fcc La (space group Fm3̄m, cubic) was studied in RPBE, where its density of states within about 0.4 eV of the Fermi energy equals 1.700 states/eV per atom, its intraband plasma frequency ω_p (isotropic average) equals 4.986 eV and its directionally averaged resistivity–mean free path product equals 8.684 10⁻¹⁶ Ω m². AgPtCuAl (space group P4/mmm, tetragonal) (1 + 1 superlattice) was studied in PBEsol, where its density of states within about 0.4 eV of the Fermi energy equals 0.292 states/eV per atom. Within TPSS, 2H-AuAlO₂ (remark: doubtful: it includes the strain energy of another functional's geometry) is found to have an E_form of -1.9 eV atom⁻¹. A 2D sheet of CaCl₂ was studied in r2SCAN+D3(BJ), where its ionization potential equals 8.6 eV. HfSiC₂ (space group P6₃mc, hexagonal) was studied in LDA (remark: doubtful: it includes the strain energy of another functional's geometry), where its E_form equals 0.0 eV atom⁻¹. RuOs (space group P3̄m1, trigonal) (2 + 2 superlattice) was studied in PBEsol, where its density of states within about 0.4 eV of the Fermi energy equals 0.708 states/eV per atom, its intraband plasma frequency ω_p (isotropic average) equals 8.481 eV, its Drude plasma frequency for light polarized in the basal plane equals 8.192 eV, its c-axis unscreened plasma energy equals 9.031 eV, its directionally averaged resistivity–mean free path product equals 5.087 10⁻¹⁶ Ω m² and its basal-plane ρλ equals 5.594 10⁻¹⁶ Ω m². Within PBEsol+SOC, Pd₃CoS₂Te₂ (space group P3m1, trigonal) (remark: doubtful: the average over energy may be far from the value at the Fermi level itself, and can even change the other way) is found to have a density of states within about 0.4 eV of the Fermi energy of 0.702 states/eV per atom. Within PET-OMAD-S+D3(BJ) (machine-learned potential), Pb2ZrTiO6 (space group P4mm) (2 + 2 superlattice) (remark: doubtful: it relaxed to a cell whose proportions differ from the given one's by over 8%) is found to have a volume of 13 Å3/atom. NiVPt (space group P4/nmm) (1 + 1 superlattice) was studied in PBEsol, where its volume equals 14 Å3/atom. Within PET-OMat-S (machine-learned potential), Fe₂PtNi (space group P4/mmm, tetragonal) is found to have a compression modulus of 173 GPa. Within PET-OMat-S (machine-learned potential), LaYRh₂As₂ (space group Pmm2, orthorhombic) (2 + 2 superlattice) is found to have an E_form of -1.1 eV atom⁻¹. Within PBE, CuPt (space group P4/mmm, tetragonal) (3 + 3 superlattice) is found to have a density of states within about 0.4 eV of the Fermi energy of 0.773 states/eV per atom, an intraband plasma frequency ω_p (isotropic average) of 6.265 eV, a Drude plasma frequency for light polarized in the basal plane of 6.821 eV, a c-axis unscreened plasma energy of 4.969 eV, a directionally averaged resistivity–mean free path product of 7.271 10⁻¹⁶ Ω m² and a basal-plane ρλ of 6.052 10⁻¹⁶ Ω m². Sn₂Ge₂SSe₃ (space group Pm, monoclinic) (4 + 4 superlattice) was studied in rev-vdW-DF2, where its E_form equals -0.4 eV atom⁻¹. Within PBE+D3(BJ), Cd₂SeTe (space group P3m1, trigonal) is found to have a volume of 32 Å3/atom. cubic perovskite KTaO₃ was studied in HSE06@PBE, where its calculated band gap equals 3.9 eV. In the lab, it shows a band gap of 3.62 eV (cubic perovskite, 286 K, second of two analyses of same data, Faraday effect). Within PET-MAD-S 1.6 (machine-learned potential), TiSnSi2Ge4 (space group P-42m) (1 + 1 superlattice) is found to have a compression modulus of 66 GPa. Within rev-vdW-DF2, Be4IBr6Cl (space group Pm) (1 + 1 superlattice) is found to have a volume of 27 Å3/atom. Within PET-OMat-S (machine-learned potential), InGaSb2 (space group P3m1) (4 + 4 superlattice) is found to have a volume of 33 Å3/atom. ZrTaCN (space group P4/mmm, tetragonal) was studied in LAK, where its density of states within about 0.4 eV of the Fermi energy equals 0.307 states/eV per atom. A 2D sheet of Bi₂Se₂Te (two layers, parallel, Se over Te) was studied in vdW-DF-cx, where its E_vac − E_CBM equals 4.9 eV. A 2D sheet of PtO₂ (two layers, parallel, O over a deeper O) was studied in LDA, where its bilayer binding energy equals 0.229 J/m2. Cu2TaNbO6 (space group R-3) (1 + 1 superlattice) was studied in MACE-MPA-0 (machine-learned potential), where its compression modulus equals 199 GPa. Within rVV10, a 2D sheet of GaSe (two layers, turned 180°, Se over a hollow) is found to have a calculated lowest direct bandgap of 1.397 eV. Within PBE+D3(BJ), a sheet of BeSiCS (two layers, parallel, S over Be) is found to have a calculated lowest direct bandgap of 1.513 eV. A sheet of MoTe2 (two layers, parallel, Te over Te) was studied in HSE06@PBE, where its calculated lowest direct bandgap equals 1.495 eV. A 2D sheet of NbS₂ (two layers, turned 180°, S over a hollow) was studied in rev-vdW-DF2, where its density of states within about 0.2 eV of the Fermi energy equals 0.884 states/eV per atom and its bilayer binding energy equals 0.432 J/m2. PbGeSn₂S₂Se₂ (space group P4/mmm, tetragonal) (1 + 1 superlattice) was studied in LAK, where its volume equals 27 Å3/atom. Within PBE+D3(BJ), Hf₂SSeTe₂ (space group P3m1, trigonal) is found to have an a-axis lattice constant of 3.768 angstrom, a c lattice constant of 12.60 angstrom, a D_calc of 7.752 g/cm^3, a nearest-neighbor distance averaged over all atoms of 2.689 angstrom and an average distance d_avg from Hf to the 3 nearest atoms of 2.593 angstrom. GaAlP₂ (space group P3m1, trigonal) was studied in PBE, where its m_h* (harmonic average over directions) equals 0.330 mₑ. Within PET-OMat-S+D3(BJ) (machine-learned potential), Ba6PNBi2 (space group P-3m1) (1 + 1 superlattice) is found to have an E_form of -0.8 eV atom⁻¹. Within AM05, HfTiSi₂O₈ (space group Cmmm, orthorhombic) (1 + 1 superlattice) is found to have a CBM effective mass of 0.77 mₑ. A 2D sheet of PtSe₂ (two layers, parallel, Se over a deeper Se) was studied in PBE+D3(BJ), where its E_vac − E_CBM equals 4.6 eV.